Simulation summary

MgV4O10 (No. 38), W_V (9-fold site), 1 in every 12 substituted by DFT (r2SCAN) (remark: doubtful: the average over energy may be far from the value at the Fermi level itself, and can even change the other way) => D(E) averaged from about 0.4 eV below to about 0.4 eV above E_F 0.131 states/eV per atom, spin polarization P close to the Fermi level 83.13 %
SrRh6SbAs3 (No. 187) by DFT (r2SCAN) => D(E) averaged from about 0.4 eV below to about 0.4 eV above E_F 0.483 states/eV per atom
HfZr2Zn3 (No. 123), neutral Va_Zr, calculated in a cell of 24 atoms by DFT (LDA) => D(E) averaged from about 0.4 eV below to about 0.4 eV above E_F 0.772 states/eV per atom
Co2PtAl4 (No. 12) by r²SCAN+rVV10 => D(E) averaged from about 0.4 eV below to about 0.4 eV above E_F 0.398 states/eV per atom
Mg2FeCo3 (No. 166), neutral Va_Fe, calculated in a cell of 24 atoms by hybrid DFT (HSE06) => D(E) averaged from about 0.4 eV below to about 0.4 eV above E_F 0.347 states/eV per atom, spin polarization P close to the Fermi level -26.28 %, total spin magnetic moment of the cell 30.6 μB, max. atomic spin moment m_s 3.172 μB
Ta2WGe3Si3 (C2), Mn substituting for Ta, 1 in 6 by DFT (r2SCAN) => D(E) averaged from about 0.4 eV below to about 0.4 eV above E_F 0.290 states/eV per atom
BaMgAuAg (No. 160) by DFT (r2SCAN) => D(E) averaged from about 0.4 eV below to about 0.4 eV above E_F 0.472 states/eV per atom
BaPd4BiP2 (P4/mmm), Pb substituting for Bi, 1 in 4 by DFT-PBEsol => D(E) averaged from about 0.4 eV below to about 0.4 eV above E_F 0.644 states/eV per atom
Y2AlCo3 (No. 166) by SCAN+rVV10 => D(E) averaged from about 0.4 eV below to about 0.4 eV above E_F 0.945 states/eV per atom
Ni6Zn2Ge (P-62m), neutral Ge-on-Ni antisite (12-fold site), 27-atom cell by r²SCAN+rVV10 => D(E) averaged from about 0.4 eV below to about 0.4 eV above E_F 0.742 states/eV per atom
Pt5Cu4 (No. 1), Zn_Cu (site 1 of 4), 1 in every 16 substituted by hybrid DFT (HSE06) => D(E) averaged from about 0.4 eV below to about 0.4 eV above E_F 0.507 states/eV per atom
Au16Cu15Mo (No. 139) by DFT (r2SCAN) => D(E) averaged from about 0.4 eV below to about 0.4 eV above E_F 0.372 states/eV per atom